Computed values

orthorhombic CdSn$_{3}$O$_{4}$ in Amm2, +2% equibiaxial strain in (001), other strain components zero by rVV10 → energy relative to the unstrained cell 5.444 meV/atom, mean in-plane stress, positive in tension 2.268 GPa
tetragonal CaAuLiGe$_{2}$ in I$\bar{4}$m2 by SG4 → volume 19 Å³ per atom
monoclinic Y$_{5}$ScN$_{6}$ in C2/m by r2SCAN meta-GGA → lattice constant a 5.923 Å, lattice constant b 10.26 Å, lattice constant c 5.920 Å, density 5.615 g/cm³, mean distance to the nearest neighbour 2.383 Å, β of the conventional cell 109.5 °
TaWNb2C4 in P3m1 by r2SCAN meta-GGA → energy of formation -0.3 eV per atom